Computed values

compound, space group, functional, remark, result
K3Na3SbAs2H3, R3, r²SCAN, -, mean electronic relative permittivity 4.777; long-wavelength refractive index (mean over directions) 2.186
Rb3TaTeSePo2, "Cm, No. 8", GGA-PBEsol, doubtful, mean electronic relative permittivity 5.234; long-wavelength refractive index (mean over directions) 2.288
Rb2CuBi, "Cmcm, No. 63", GGA-PBEsol, doubtful, mean electronic relative permittivity 7.663; long-wavelength refractive index (mean over directions) 2.768
Cs2Sr2PAs, "P4mm, No. 99", r²SCAN+D3(BJ), -, mean electronic relative permittivity 5.380; long-wavelength refractive index (mean over directions) 2.319
Cs3RbCu2As2, "Pm, No. 6", GGA-PBEsol, doubtful, mean electronic relative permittivity 7.240; long-wavelength refractive index (mean over directions) 2.691
CsAcSeS, "P2/m, No. 10", r²SCAN, -, mean electronic relative permittivity 4.275; long-wavelength refractive index (mean over directions) 2.068
Na2InAlSe2S2, "C2, No. 5", r²SCAN, -, mean electronic relative permittivity 4.321; long-wavelength refractive index (mean over directions) 2.079
KAgAl2S4, "I-42m, No. 121", GGA-PBEsol, -, mean electronic relative permittivity 4.981; long-wavelength refractive index (mean over directions) 2.232; birefringence (extraordinary less ordinary index) 0.103